Relaxed structures from a DFT study of interstitial O at the Si core of the 90° Shockley partial in SiC (F-43m)

They can include metastable forms and reference structures, such as a clean host or a free molecule. Learned potentials proposed many of the starting structures, and made any amorphous part.

The defect in the dipole's cell (C288OSi288, charge +2), relaxed in r2SCAN:
577
Lattice="15.0888 -15.1411 0.0158 16.9147 15.1411 -0.0209 0 0 12.3218" pbc="T T T"
Si 17.441 -12.277 0.019
C 12.051 -10.415 0.011
C 17.387 -10.393 0.012
Si 13.831 -9.778 0.01
Si 19.136 -9.731 0.014
C 8.443 -7.88 0.016
C 13.822 -7.882 0.007
C 19.133 -7.863 0.009
Si 15.606 -7.253 0.007
Si 10.242 -7.249 0.009
Si 20.902 -7.249 0.007
C 15.645 -5.362 0.004
C 20.927 -5.38 0.008
Si 22.7 -4.786 0.022
Si 6.599 -4.698 0.009
Si 12.095 -4.723 0.004
Si 17.434 -4.732 0.003
C 22.754 -2.903 0.021
C 27.844 -2.918 0.005
C 6.525 -2.797 0.001
C 12.208 -2.828 0.003
Si 2.874 -2.198 0.009
Si 14.048 -2.2 0.002
C 2.616 -0.309 0.034
C 14.326 -0.316 0.007
Si 0.799 0.324 0.003
Si 6.045 0.387 -0.002
C 16.287 2.213 -0.003
C 27.264 2.157 0.004
C 11.078 2.347 -0.001
Si 29.037 2.829 -0.007
Si 12.836 2.905 0.001
C 18.156 4.736 -0.002
C 23.548 4.684 0.027
C 12.869 4.765 0.005
Si 25.35 5.329 0.003
Si 9.342 5.392 -0.008
Si 14.635 5.382 0.001
Si 19.954 5.357 0.002
C 9.339 7.24 -0.002
C 14.637 7.256 0.004
C 19.968 7.256 0
Si 11.104 7.854 0.019
Si 16.402 7.89 -0.003
Si 21.756 7.888 0.005
C 11.081 9.713 0.045
C 16.363 9.776 -0.007
C 21.731 9.794 -0.006
Si 12.826 10.356 0.003
Si 18.127 10.41 -0.01
Si 10.945 0.504 0.133
Si 23.545 2.756 0.062
Si 24.523 -2.325 0.167
C 25.056 -0.502 0.603
Si 8.814 0.506 1.189
C 26.587 -0.495 1.313
C 13.047 -12.936 1.546
C 14.733 -10.405 1.55
C 20.028 -10.366 1.538
C 16.489 -7.882 1.547
C 21.775 -7.883 1.542
Si 12.929 -7.259 1.549
Si 18.258 -7.245 1.548
C 12.97 -5.356 1.548
C 18.292 -5.366 1.544
C 7.551 -5.293 1.546
Si 20.068 -4.752 1.547
Si 9.37 -4.669 1.516
Si 14.776 -4.734 1.545
C 20.151 -2.869 1.538
C 14.888 -2.84 1.545
C 9.415 -2.73 1.465
Si 11.346 -2.161 1.524
Si 16.708 -2.204 1.537
C 22.173 -0.382 1.486
C 16.955 -0.318 1.522
Si 13.521 0.33 1.548
Si 18.777 0.313 1.495
Si 30.167 0.312 1.508
C 3.259 2.232 1.534
C 13.654 2.219 1.54
C 18.966 2.201 1.526
C 8.45 2.315 1.482
Si 26.265 2.726 1.55
Si 20.801 2.806 1.531
Si 4.976 2.909 1.525
Si 15.436 2.854 1.537
Si 10.203 2.954 1.526
C 15.497 4.738 1.54
C 20.848 4.712 1.54
C 26.242 4.667 1.538
C 10.219 4.795 1.541
Si 6.692 5.405 1.517
Si 11.991 5.385 1.543
Si 17.28 5.371 1.538
C 17.291 7.261 1.538
C 22.668 7.255 1.547
Si 13.749 7.875 1.545
Si 19.072 7.893 1.538
C 13.713 9.749 1.546
C 19.042 9.79 1.533
Si 15.462 10.396 1.534
Si 20.821 10.431 1.533
C 15.37 12.281 1.521
Si 17.107 12.93 1.52
C 16.887 14.821 1.515
Si 14.805 -12.294 1.551
Si 11.128 -9.807 1.553
Si 16.498 -9.767 1.551
C 11.13 -7.889 1.551
Si 23.545 -7.292 1.552
Si 7.544 -7.233 1.558
C 23.542 -5.448 1.558
Si 25.291 -4.838 1.623
C 3.828 -2.81 1.553
Si 21.927 -2.272 1.551
Si 26.963 -2.33 1.552
Si 5.611 -2.145 1.564
C 5.354 -0.252 1.6
C 11.771 -0.302 1.577
Si 3.481 0.35 1.562
Si 22.655 5.329 1.565
C 11.988 7.243 1.556
C 25.262 -2.997 1.712
C 24.383 2.107 1.654
Si 23.921 0.232 1.866
C 9.105 -0.275 2.929
Si 8.6 -2.11 3.038
C 29.269 -0.338 3.003
Si 21.348 0.269 3.016
Si 27.394 0.263 2.958
Si 7.574 2.953 3.028
C 15.712 -12.925 3.088
Si 17.456 -12.282 3.092
C 12.047 -10.423 3.088
C 17.391 -10.4 3.089
Si 13.828 -9.783 3.087
Si 19.143 -9.755 3.085
C 8.441 -7.881 3.096
C 13.822 -7.887 3.087
C 19.13 -7.886 3.086
Si 15.605 -7.256 3.086
Si 20.894 -7.274 3.085
Si 10.236 -7.236 3.087
C 15.647 -5.366 3.084
C 20.904 -5.418 3.086
C 10.258 -5.301 3.078
Si 22.67 -4.846 3.092
Si 12.085 -4.716 3.084
Si 17.434 -4.733 3.083
Si 6.652 -4.641 3.092
C 22.677 -3.021 3.087
C 27.846 -2.906 3.099
C 12.173 -2.814 3.089
C 17.54 -2.847 3.078
C 6.651 -2.666 3.091
Si 2.867 -2.199 3.085
Si 14.038 -2.201 3.084
Si 19.332 -2.222 3.076
C 2.634 -0.306 3.082
C 14.321 -0.315 3.092
C 19.554 -0.334 3.054
Si 0.817 0.325 3.066
Si 16.132 0.326 3.076
Si 10.882 0.353 3.059
C 11.017 2.236 3.06
C 16.289 2.213 3.075
C 21.661 2.158 3.094
C 27.238 2.163 3.062
C 5.828 2.343 3.075
Si 18.096 2.844 3.07
Si 29.024 2.818 3.058
Si 12.795 2.861 3.068
C 12.846 4.735 3.082
C 18.16 4.737 3.076
C 23.546 4.683 3.127
C 7.579 4.799 3.052
Si 25.351 5.327 3.085
Si 9.34 5.403 3.075
Si 14.622 5.367 3.078
Si 19.96 5.36 3.08
C 14.629 7.244 3.083
C 9.337 7.25 3.084
C 19.978 7.266 3.078
Si 11.107 7.848 3.1
Si 16.397 7.884 3.078
Si 21.772 7.905 3.083
C 11.09 9.697 3.128
C 16.36 9.771 3.074
C 21.764 9.833 3.074
Si 12.825 10.357 3.092
Si 18.123 10.407 3.071
C 18.027 12.298 3.061
Si 14.46 12.915 3.051
Si 6.035 0.498 3.216
Si 23.534 2.757 3.183
Si 24.358 -2.349 3.264
C 23.846 -0.515 3.728
Si 8.141 0.526 4.315
C 22.308 -0.503 4.403
C 26.731 -0.382 4.544
C 13.03 -12.939 4.618
Si 14.795 -12.298 4.622
C 14.728 -10.408 4.627
C 20.027 -10.362 4.635
Si 11.146 -9.784 4.629
Si 16.494 -9.77 4.625
C 11.14 -7.874 4.624
C 16.485 -7.885 4.626
C 21.778 -7.885 4.628
Si 12.934 -7.253 4.625
Si 18.255 -7.25 4.623
Si 23.546 -7.285 4.64
Si 7.543 -7.234 4.638
C 12.974 -5.354 4.622
C 18.287 -5.373 4.624
C 23.544 -5.433 4.645
C 7.55 -5.295 4.634
Si 20.062 -4.767 4.624
Si 9.365 -4.671 4.63
Si 14.779 -4.735 4.623
C 20.138 -2.894 4.619
C 3.812 -2.826 4.622
C 14.891 -2.842 4.62
C 9.408 -2.729 4.638
Si 21.91 -2.329 4.61
Si 26.957 -2.274 4.629
Si 5.582 -2.153 4.626
Si 11.307 -2.188 4.639
Si 16.708 -2.205 4.618
C 11.619 -0.296 4.633
C 16.949 -0.318 4.615
Si 3.414 0.341 4.639
Si 13.507 0.345 4.616
Si 18.755 0.316 4.599
Si 30.137 0.308 4.56
C 3.253 2.232 4.622
C 13.634 2.222 4.617
C 18.953 2.206 4.614
C 8.433 2.33 4.574
Si 20.781 2.821 4.618
Si 26.336 2.806 4.635
Si 4.971 2.918 4.619
Si 10.18 2.91 4.581
Si 15.435 2.854 4.613
C 15.491 4.735 4.619
C 20.841 4.722 4.625
C 26.277 4.712 4.62
C 10.214 4.762 4.612
Si 22.649 5.341 4.647
Si 6.696 5.399 4.604
Si 11.981 5.373 4.62
Si 17.278 5.368 4.617
C 11.985 7.232 4.637
C 17.289 7.256 4.617
C 22.665 7.262 4.629
Si 13.746 7.866 4.624
Si 19.07 7.887 4.618
C 13.713 9.738 4.625
C 19.037 9.782 4.611
Si 15.459 10.394 4.612
Si 20.815 10.421 4.612
C 15.364 12.283 4.598
Si 17.101 12.929 4.595
C 16.868 14.821 4.566
Si 25.3 -4.828 4.682
C 25.277 -2.978 4.737
C 5.193 -0.282 4.681
C 24.555 2.141 4.738
Si 24.987 0.257 4.951
Si 21.52 0.259 6.045
Si 8.353 -2.148 6.143
C 2.56 -0.315 6.147
C 7.986 -0.251 6.146
C 19.639 -0.338 6.1
C 29.355 -0.341 6.12
Si 0.771 0.322 6.141
Si 16.117 0.325 6.146
Si 27.562 0.262 6.078
C 21.692 2.158 6.135
Si 7.586 2.932 6.132
C 7.578 4.78 6.148
C 18.021 12.293 6.141
Si 14.465 12.905 6.139
C 15.694 -12.926 6.162
Si 17.435 -12.274 6.162
C 12.051 -10.415 6.17
C 17.386 -10.392 6.165
Si 13.83 -9.779 6.17
Si 19.134 -9.731 6.16
C 8.442 -7.881 6.177
C 13.822 -7.883 6.168
C 19.133 -7.864 6.164
Si 15.606 -7.254 6.167
Si 20.903 -7.253 6.165
Si 10.241 -7.248 6.166
C 15.646 -5.363 6.166
C 20.927 -5.383 6.168
C 10.274 -5.332 6.156
Si 22.7 -4.788 6.183
Si 6.604 -4.69 6.173
Si 12.094 -4.727 6.162
Si 17.434 -4.733 6.163
C 22.754 -2.903 6.183
C 27.842 -2.92 6.165
C 6.538 -2.778 6.168
C 12.199 -2.827 6.158
C 17.542 -2.844 6.159
Si 2.858 -2.202 6.162
Si 14.045 -2.208 6.158
Si 19.343 -2.221 6.151
C 14.308 -0.316 6.151
Si 6.01 0.4 6.183
Si 11.129 0.505 6.16
C 16.281 2.212 6.154
C 27.263 2.157 6.163
C 5.866 2.273 6.159
C 11.018 2.297 6.153
Si 18.089 2.846 6.151
Si 23.545 2.756 6.224
Si 29.036 2.828 6.151
Si 12.828 2.896 6.158
C 12.849 4.749 6.164
C 18.154 4.735 6.158
C 23.549 4.683 6.188
Si 25.35 5.329 6.164
Si 9.341 5.383 6.154
Si 14.627 5.373 6.161
Si 19.953 5.357 6.163
C 9.339 7.232 6.161
C 14.628 7.247 6.164
C 19.968 7.256 6.161
Si 11.102 7.849 6.18
Si 16.397 7.884 6.158
Si 21.757 7.889 6.166
C 11.08 9.709 6.206
C 16.358 9.769 6.154
C 21.734 9.797 6.156
Si 12.825 10.353 6.164
Si 18.121 10.404 6.151
Si 24.523 -2.326 6.329
C 25.056 -0.502 6.764
C 26.588 -0.496 7.474
C 9.424 -2.758 7.632
C 22.174 -0.383 7.647
C 13.044 -12.936 7.704
Si 14.8 -12.294 7.707
C 14.733 -10.405 7.709
C 20.015 -10.349 7.692
Si 11.129 -9.807 7.712
Si 16.496 -9.767 7.708
C 11.13 -7.888 7.709
C 16.489 -7.882 7.707
C 21.773 -7.885 7.705
Si 12.929 -7.258 7.71
Si 23.544 -7.295 7.713
Si 7.543 -7.236 7.719
Si 18.257 -7.246 7.706
C 23.542 -5.45 7.719
C 12.968 -5.352 7.709
C 18.292 -5.367 7.704
C 7.55 -5.297 7.708
Si 20.068 -4.752 7.707
Si 9.37 -4.687 7.679
Si 14.776 -4.733 7.706
C 20.152 -2.869 7.699
C 3.811 -2.82 7.713
C 14.883 -2.837 7.705
Si 21.927 -2.273 7.712
Si 26.964 -2.332 7.713
Si 11.324 -2.181 7.677
Si 16.705 -2.206 7.697
Si 5.582 -2.147 7.719
C 5.169 -0.26 7.685
C 11.692 -0.288 7.675
C 16.942 -0.318 7.682
Si 3.367 0.345 7.663
Si 13.526 0.35 7.688
Si 18.772 0.313 7.656
Si 30.161 0.311 7.667
C 3.23 2.236 7.684
C 13.644 2.226 7.695
C 18.963 2.2 7.685
C 8.432 2.312 7.697
Si 26.266 2.726 7.711
Si 20.8 2.806 7.691
Si 4.94 2.94 7.672
Si 10.191 2.916 7.722
Si 15.438 2.857 7.696
C 15.493 4.737 7.7
C 20.847 4.711 7.701
C 26.242 4.666 7.699
C 10.211 4.763 7.703
Si 22.655 5.328 7.726
Si 6.685 5.406 7.68
Si 11.982 5.374 7.71
Si 17.278 5.37 7.698
C 11.983 7.232 7.717
C 17.288 7.258 7.699
C 22.667 7.254 7.709
Si 13.744 7.869 7.707
Si 19.07 7.889 7.699
C 13.71 9.744 7.707
C 19.036 9.784 7.694
Si 15.458 10.392 7.694
Si 20.814 10.424 7.694
C 15.365 12.277 7.681
Si 17.1 12.928 7.679
C 16.877 14.821 7.671
Si 25.291 -4.84 7.784
Si 8.406 0.486 7.815
C 24.384 2.107 7.815
C 25.263 -2.999 7.873
Si 23.922 0.231 8.028
Si 27.396 0.263 9.121
C 15.7 -12.925 9.248
C 12.048 -10.423 9.25
C 17.386 -10.398 9.249
Si 13.829 -9.783 9.249
Si 19.134 -9.746 9.248
C 13.822 -7.887 9.248
C 19.127 -7.881 9.247
Si 15.606 -7.256 9.247
Si 20.891 -7.27 9.246
Si 10.238 -7.241 9.249
C 15.647 -5.365 9.245
C 20.903 -5.416 9.247
C 10.26 -5.311 9.24
Si 12.082 -4.71 9.247
Si 17.433 -4.734 9.244
C 22.677 -3.021 9.248
C 12.164 -2.796 9.247
C 17.538 -2.847 9.239
C 6.657 -2.657 9.245
Si 2.856 -2.199 9.245
Si 8.653 -2.153 9.225
Si 14.028 -2.198 9.244
Si 19.331 -2.223 9.236
C 9.361 -0.354 9.198
C 2.604 -0.3 9.241
C 19.55 -0.335 9.213
C 29.273 -0.338 9.169
Si 0.797 0.326 9.229
O 7.245 0.25 9.176
Si 16.112 0.329 9.232
Si 21.346 0.269 9.177
Si 5.648 0.552 9.245
C 11.045 2.24 9.238
C 16.286 2.214 9.233
C 27.239 2.162 9.223
C 5.76 2.382 9.236
Si 18.094 2.844 9.23
Si 29.026 2.818 9.22
Si 12.813 2.871 9.247
Si 7.542 2.963 9.222
C 12.851 4.739 9.246
C 18.159 4.736 9.236
C 7.561 4.8 9.228
Si 25.351 5.325 9.246
Si 9.334 5.393 9.241
Si 14.625 5.37 9.243
Si 19.959 5.359 9.241
C 9.334 7.241 9.243
C 14.629 7.245 9.244
C 19.977 7.266 9.238
Si 16.397 7.884 9.239
Si 21.771 7.904 9.244
C 16.358 9.77 9.235
C 21.762 9.832 9.234
Si 18.121 10.406 9.232
C 18.02 12.297 9.222
Si 14.461 12.915 9.214
Si 17.439 -12.277 9.252
C 8.442 -7.884 9.257
Si 22.67 -4.846 9.252
Si 6.651 -4.641 9.251
C 27.846 -2.907 9.26
C 14.275 -0.308 9.251
Si 11.002 0.366 9.271
C 21.66 2.157 9.254
Si 23.534 2.757 9.344
C 23.545 4.682 9.287
Si 11.104 7.844 9.263
C 11.088 9.694 9.288
Si 12.824 10.356 9.253
Si 24.358 -2.349 9.425
C 23.846 -0.515 9.889
Si 8.364 0.473 10.537
C 22.307 -0.503 10.563
C 26.732 -0.382 10.706
Si 30.143 0.309 10.73
C 8.442 2.299 10.733
C 16.881 14.824 10.745
C 13.031 -12.939 10.782
Si 14.796 -12.298 10.789
C 14.729 -10.409 10.791
C 20.015 -10.346 10.803
Si 11.147 -9.785 10.791
Si 16.495 -9.77 10.792
C 11.14 -7.876 10.787
C 16.486 -7.885 10.789
C 21.774 -7.876 10.789
Si 12.934 -7.251 10.786
Si 23.545 -7.283 10.8
Si 7.543 -7.236 10.797
Si 18.254 -7.25 10.788
C 18.287 -5.373 10.786
C 23.544 -5.432 10.805
C 7.551 -5.299 10.793
C 12.972 -5.35 10.782
Si 20.061 -4.765 10.785
Si 25.3 -4.827 10.843
Si 9.372 -4.687 10.799
Si 14.777 -4.731 10.783
C 20.137 -2.893 10.78
C 3.812 -2.821 10.778
C 9.425 -2.761 10.817
C 14.886 -2.838 10.779
Si 21.909 -2.329 10.77
Si 26.958 -2.274 10.79
Si 11.322 -2.156 10.819
Si 16.703 -2.204 10.777
Si 5.58 -2.144 10.774
C 5.173 -0.255 10.809
C 16.936 -0.317 10.771
Si 3.382 0.347 10.814
Si 13.482 0.344 10.824
Si 18.748 0.317 10.757
C 3.232 2.238 10.787
C 13.653 2.224 10.785
C 18.95 2.206 10.774
Si 20.779 2.82 10.779
Si 26.336 2.805 10.796
Si 4.942 2.941 10.801
Si 10.21 2.913 10.772
Si 15.438 2.854 10.779
C 15.497 4.738 10.78
C 20.84 4.721 10.785
C 26.277 4.711 10.782
C 10.214 4.766 10.773
Si 22.648 5.34 10.808
Si 6.684 5.414 10.774
Si 11.987 5.375 10.789
Si 17.281 5.369 10.778
C 11.986 7.234 10.799
C 17.291 7.258 10.778
C 22.664 7.261 10.789
Si 13.748 7.869 10.787
Si 19.071 7.889 10.778
C 13.715 9.741 10.786
C 19.038 9.784 10.771
Si 15.46 10.396 10.774
Si 20.815 10.424 10.772
C 15.367 12.285 10.76
Si 17.104 12.931 10.76
C 25.278 -2.977 10.898
C 11.66 -0.269 10.872
C 24.556 2.141 10.9
Si 24.987 0.258 11.112
C 7.823 -0.292 12.134
Si 21.518 0.26 12.205
Si 27.563 0.263 12.24
C 15.7 -12.925 12.332
C 10.277 -5.336 12.323
C 17.54 -2.843 12.318
Si 8.325 -2.164 12.275
Si 19.341 -2.22 12.311
C 19.636 -0.337 12.258
C 29.357 -0.34 12.285
Si 16.116 0.326 12.313
C 21.691 2.158 12.296
C 5.868 2.271 12.306
Si 18.09 2.846 12.314
Si 7.583 2.939 12.286
C 7.577 4.788 12.297
C 18.032 12.3 12.303
Si 14.468 12.907 12.302
